Relaxed structures from a DFT study of these cases:
- a 2-atom W cluster on bare monoclinic ZrO2(-111)
- a single W adatom on bare monoclinic ZrO2(-111)
- a 3-atom W cluster on bare monoclinic ZrO2(-111)
- a 4-atom W cluster on bare monoclinic ZrO2(-111)
- a 5-atom W cluster on bare monoclinic ZrO2(-111)
- a 6-atom W cluster on bare monoclinic ZrO2(-111)

They can include metastable forms and reference structures, such as a clean host or a free molecule. Learned potentials proposed many of the starting structures, and made any amorphous part.

A slab (O72W6Zr36), relaxed in rev-vdW-DF2 with the first 36 atoms held:
114
Lattice="11.9703 0 0 -4.9808 11.1149 0 0 0 27.3" pbc="T T F"
O 8.003 3.232 2
O 2.352 6.937 2
O -3.298 10.642 2
O 10.682 0.442 2.446
O 5.032 4.147 2.446
O -0.619 7.852 2.446
O 4.436 0.532 2.537
O -1.214 4.237 2.537
O 5.106 7.942 2.537
O 8.232 0.659 2.926
Zr 9.528 2.347 2.899
O 2.582 4.364 2.926
Zr 3.877 6.052 2.899
O -3.069 8.069 2.926
Zr -1.773 9.757 2.899
O 1.8 2.027 3.142
O 8.12 5.732 3.142
O 2.47 9.437 3.142
Zr 3.832 2.599 3.155
Zr -1.819 6.304 3.155
Zr 4.501 10.009 3.155
Zr 6.307 0.128 3.431
Zr 0.589 0.353 3.428
Zr 0.657 3.833 3.431
Zr 6.909 4.058 3.428
Zr 6.976 7.538 3.431
Zr 1.258 7.762 3.428
O 5.876 2.143 3.948
O 0.226 5.848 3.948
O 6.546 9.553 3.948
O -0.562 2.257 4.149
O 5.758 5.962 4.149
O 0.108 9.667 4.149
O 8.593 3.098 4.498
O 2.943 6.803 4.498
O -2.708 10.508 4.498
O 3.759 2.93 5.145
O 4.412 10.311 5.147
O -1.886 6.633 5.153
O 6.685 0.183 5.52
O 1.033 3.93 5.524
O 7.349 7.614 5.518
O 0.244 0.291 5.745
O 6.543 4.004 5.733
O 0.908 7.704 5.73
Zr 5.556 2.06 6.066
Zr -0.125 5.772 6.063
Zr 6.196 9.473 6.056
O 4.272 0.457 6.333
Zr -0.268 2.282 6.311
O -1.393 4.177 6.325
Zr 6.051 5.975 6.328
O 4.943 7.853 6.345
Zr 0.392 9.68 6.311
Zr 8.582 3.586 6.543
Zr 2.957 7.303 6.523
Zr -2.691 10.989 6.502
O 9.739 1.726 6.588
O 4.06 5.443 6.591
O -1.586 9.119 6.576
Zr 8.464 0.129 6.789
Zr 2.794 3.83 6.769
Zr -2.87 7.495 6.785
O 8.085 5.59 7.049
O 1.827 1.871 7.061
O 2.411 9.276 7.121
O 7.305 1.979 7.261
O 1.641 5.71 7.332
O -4.008 9.353 7.317
O 5.258 10.377 7.639
O 4.585 3.055 7.656
O -1.066 6.714 7.696
O -0.213 2.619 8.342
O 0.331 9.928 8.424
O 6.005 6.159 8.477
O 3.197 7.402 8.746
O -2.483 11.036 8.672
O 8.817 3.716 8.754
O 2.423 3.73 8.886
O -3.239 7.354 8.908
O 3.146 11.002 8.874
Zr 1.363 1.767 9.383
Zr 1.985 5.769 9.415
Zr 2.066 9.223 9.429
Zr -3.677 9.395 9.39
O 5.571 1.4 9.462
Zr 7.642 1.909 9.528
Zr 4.43 3.222 9.648
Zr 7.723 5.446 9.602
O 0.023 5.231 9.736
Zr -1.137 7.073 9.691
O 6.358 8.774 9.726
Zr 5.217 10.558 9.705
O 0.253 0.047 9.88
O 9.85 1.537 9.95
Zr -1.288 3.619 9.871
Zr -0.694 10.976 9.854
Zr 5.086 7.087 10.022
O 0.9 7.565 9.954
O 6.411 3.752 10.174
O -1.817 9.056 10.292
O 3.243 1.716 10.426
O 3.811 5.35 10.355
O -2.334 5.71 10.732
O 3.95 9.026 10.675
O 0.387 2.707 10.944
O 6.622 6.343 11.01
O 0.798 10.179 11.015
W 9.474 1.488 11.947
W 7.395 2.97 11.94
W 6.936 0.368 12.012
W 9.499 4.282 12.252
W 3.813 10.255 12.413
W -0.629 2.859 12.662

A slab (O72W6Zr36, net moment 2 μB), relaxed in PBEsol with the first 36 atoms held:
114
Lattice="11.9703 0 0 -4.9808 11.1149 0 0 0 27.3" pbc="T T F"
O 8.003 3.232 2
O 2.352 6.937 2
O -3.298 10.642 2
O 10.682 0.442 2.446
O 5.032 4.147 2.446
O -0.619 7.852 2.446
O 4.436 0.532 2.537
O -1.214 4.237 2.537
O 5.106 7.942 2.537
O 8.232 0.659 2.926
Zr 9.528 2.347 2.899
O 2.582 4.364 2.926
Zr 3.877 6.052 2.899
O -3.069 8.069 2.926
Zr -1.773 9.757 2.899
O 1.8 2.027 3.142
O 8.12 5.732 3.142
O 2.47 9.437 3.142
Zr 3.832 2.599 3.155
Zr -1.819 6.304 3.155
Zr 4.501 10.009 3.155
Zr 6.307 0.128 3.431
Zr 0.589 0.353 3.428
Zr 0.657 3.833 3.431
Zr 6.909 4.058 3.428
Zr 6.976 7.538 3.431
Zr 1.258 7.762 3.428
O 5.876 2.143 3.948
O 0.226 5.848 3.948
O 6.546 9.553 3.948
O -0.562 2.257 4.149
O 5.758 5.962 4.149
O 0.108 9.667 4.149
O 8.593 3.098 4.498
O 2.943 6.803 4.498
O -2.708 10.508 4.498
O 3.774 2.942 5.141
O -1.882 6.643 5.137
O 4.434 10.37 5.117
O 6.687 0.22 5.506
O 1.044 3.916 5.501
O 7.355 7.593 5.511
O 0.235 0.32 5.714
O 6.578 4.023 5.724
O 0.912 7.699 5.735
Zr 5.538 2.061 6.041
Zr -0.11 5.761 6.031
Zr 6.198 9.482 6.045
O 4.267 0.473 6.23
O -1.405 4.171 6.193
O 4.924 7.861 6.225
Zr -0.278 2.291 6.28
Zr 6.044 5.998 6.29
Zr 0.402 9.702 6.299
Zr 8.613 3.615 6.498
Zr 2.957 7.3 6.496
Zr -2.689 11.01 6.498
O 9.739 1.746 6.624
O 4.077 5.419 6.568
O -1.562 9.134 6.577
Zr 8.457 0.128 6.747
Zr 2.81 3.827 6.751
Zr -2.842 7.564 6.756
O 1.777 1.889 7.049
O 2.448 9.295 7.048
O 8.084 5.605 7.129
O -3.992 9.413 7.191
O 7.297 2.003 7.281
O 1.643 5.644 7.301
O -1.066 6.626 7.647
O 5.154 10.328 7.602
O 4.592 2.986 7.671
O -0.202 2.863 8.309
O 0.359 10.049 8.327
O 6.016 6.372 8.362
O 8.873 3.669 8.648
O 3.223 7.303 8.613
O 2.678 0.037 8.672
O 8.062 0.053 8.847
O -3.147 7.49 8.843
O 2.497 3.708 8.882
O 0.054 0.228 9.29
Zr 1.471 1.819 9.299
Zr 7.664 2.092 9.349
Zr 2.046 9.201 9.323
Zr -3.639 9.566 9.341
Zr 7.78 5.6 9.357
Zr 2.025 5.726 9.367
Zr -1.093 6.897 9.63
O 6.332 8.896 9.574
Zr 5.061 10.666 9.644
Zr 4.555 3.371 9.657
O 0.929 7.48 9.712
O 5.716 1.589 9.805
O 6.574 3.959 9.812
Zr 5.015 7.271 9.848
Zr -1.256 3.49 9.865
O 0.136 5.119 9.94
Zr -0.46 10.992 9.983
O 9.471 1.697 10.237
O -2.355 5.407 10.337
O 3.914 5.39 10.269
O -1.414 8.85 10.325
O 3.923 9.069 10.317
O 3.355 1.969 10.683
O 1.116 10.126 10.782
O 0.09 2.341 10.87
O 6.74 6.761 10.921
W 0.366 0.315 11.472
W 7.159 8.728 11.659
W -2.465 9.474 11.915
W 2.615 0.782 12.205
W -4.432 10.303 13.689
W -2.154 10.433 14.185

A slab (O72W6Zr36, net moment 2 μB), relaxed in rev-vdW-DF2 with the first 36 atoms held:
114
Lattice="11.9703 0 0 -4.9808 11.1149 0 0 0 27.3" pbc="T T F"
O 8.003 3.232 2
O 2.352 6.937 2
O -3.298 10.642 2
O 10.682 0.442 2.446
O 5.032 4.147 2.446
O -0.619 7.852 2.446
O 4.436 0.532 2.537
O -1.214 4.237 2.537
O 5.106 7.942 2.537
O 8.232 0.659 2.926
Zr 9.528 2.347 2.899
O 2.582 4.364 2.926
Zr 3.877 6.052 2.899
O -3.069 8.069 2.926
Zr -1.773 9.757 2.899
O 1.8 2.027 3.142
O 8.12 5.732 3.142
O 2.47 9.437 3.142
Zr 3.832 2.599 3.155
Zr -1.819 6.304 3.155
Zr 4.501 10.009 3.155
Zr 6.307 0.128 3.431
Zr 0.589 0.353 3.428
Zr 0.657 3.833 3.431
Zr 6.909 4.058 3.428
Zr 6.976 7.538 3.431
Zr 1.258 7.762 3.428
O 5.876 2.143 3.948
O 0.226 5.848 3.948
O 6.546 9.553 3.948
O -0.562 2.257 4.149
O 5.758 5.962 4.149
O 0.108 9.667 4.149
O 8.593 3.098 4.498
O 2.943 6.803 4.498
O -2.708 10.508 4.498
O 4.432 10.375 5.132
O 3.77 2.944 5.156
O -1.885 6.648 5.154
O 6.692 0.222 5.522
O 1.05 3.917 5.517
O 7.362 7.597 5.528
O 0.234 0.318 5.738
O 6.574 4.021 5.744
O 0.907 7.697 5.757
Zr 5.541 2.066 6.063
Zr -0.109 5.765 6.053
Zr 6.201 9.486 6.068
O -1.406 4.171 6.211
O 4.923 7.861 6.245
O 4.264 0.473 6.256
Zr -0.277 2.293 6.308
Zr 6.044 5.999 6.315
Zr 0.402 9.703 6.325
Zr 8.612 3.61 6.52
Zr 2.955 7.295 6.518
Zr -2.691 11.003 6.522
O 4.075 5.416 6.586
O -1.563 9.129 6.602
O 9.74 1.741 6.65
Zr 8.457 0.118 6.776
Zr 2.808 3.819 6.781
Zr -2.846 7.553 6.788
O 1.778 1.884 7.086
O 2.451 9.292 7.075
O 8.087 5.602 7.157
O -3.997 9.409 7.242
O 7.292 1.997 7.32
O 1.634 5.64 7.342
O 5.16 10.319 7.644
O 4.598 2.984 7.712
O -1.064 6.615 7.695
O -0.213 2.854 8.357
O 6.007 6.356 8.403
O 0.36 10.045 8.368
O 3.231 7.3 8.648
O 2.678 0.033 8.721
O 8.879 3.665 8.685
O 8.063 0.047 8.896
O 2.496 3.705 8.928
O -3.154 7.481 8.894
O 0.054 0.225 9.356
Zr 1.47 1.814 9.359
Zr 7.662 2.085 9.403
Zr 7.777 5.593 9.415
Zr 2.022 5.722 9.423
Zr 2.047 9.202 9.379
Zr -3.637 9.556 9.411
O 6.331 8.886 9.637
Zr 4.553 3.365 9.716
Zr -1.097 6.897 9.691
Zr 5.063 10.659 9.705
O 5.713 1.576 9.848
O 0.928 7.481 9.775
Zr -1.26 3.487 9.933
O 6.575 3.951 9.885
Zr 5.009 7.26 9.908
O 0.137 5.115 10.008
Zr -0.473 10.984 10.041
O 9.464 1.694 10.317
O 3.905 5.388 10.35
O -2.363 5.401 10.418
O -1.433 8.862 10.368
O 3.918 9.059 10.397
O 3.352 1.965 10.747
O 0.104 2.348 10.941
O 1.114 10.123 10.851
O 6.738 6.74 10.986
W 0.368 0.306 11.574
W 7.171 8.714 11.757
W -2.446 9.46 12.02
W 2.628 0.779 12.308
W -4.426 10.292 13.804
W -2.133 10.421 14.304
